Computed values

Within r2SCAN+rVV10, Nowotny–Juza AsLiZn is found to have a formation energy per atom of -0.6 eV atom⁻¹. Within r2SCAN, Nb5Si3B (P63/mcm) is found to have a formation energy per atom of -0.8 eV atom⁻¹. Within r2SCAN, KMoNbO6 (#31) is found to have a formation energy per atom of -2.4 eV atom⁻¹. Within r2SCAN+D3, ClHSr (#129) is found to have a formation energy per atom of -1.9 eV atom⁻¹. Within r2SCAN+rVV10, Ac3TiBi5 (P63/mcm) is found to have a formation energy per atom of -0.9 eV atom⁻¹. Within r2SCAN, CdF3Rb (#65) is found to have a formation energy per atom of -2.7 eV atom⁻¹. Bi2Li4Te (#69) was studied in optB86b-vdW, where its formation energy per atom equals -0.6 eV atom⁻¹. BeF6Hf (#1) was studied in rev-vdW-DF2, where its formation energy per atom equals -3.6 eV atom⁻¹. BiO6SbSr2 (#148) was studied in r2SCAN, where its formation energy per atom equals -2.2 eV atom⁻¹. Within r2SCAN+rVV10, Cl6K3Rh (#14) is found to have a formation energy per atom of -1.8 eV atom⁻¹. Within r2SCAN, Sn3Se2Br2 (P21/m) is found to have a formation energy per atom of -0.6 eV atom⁻¹. Within r2SCAN+rVV10, TeO2 (P-421m) is found to have a formation energy per atom of -1.1 eV atom⁻¹. Experimentally, TeO2 (P41212) has a formation enthalpy of -77.69 kcal/mol (298 K). Within HSE06, Li2GaBO4 (I-4) is found to have a formation energy per atom of -2.3 eV atom⁻¹. Within r2SCAN+rVV10, Ba4N2NaTl (#38) is found to have a formation energy per atom of -0.5 eV atom⁻¹. AsOsTe (#14) was studied in r2SCAN, where its formation energy per atom equals -0.3 eV atom⁻¹. Within r2SCAN, B2HgTe4 (#82) is found to have a formation energy per atom of 0.1 eV atom⁻¹.